Simulation summary

crystal  space group  case  method  remark  WF [eV]
Au3SnSb2(100) surface  No. 139  film thickness 8.0 Å  r2SCAN+SOC  -  4.64
Zr3Mn3Ge2Si(10-10) surface  No. 189  film thickness 22.7 Å  HSEsol  doubtful  3.57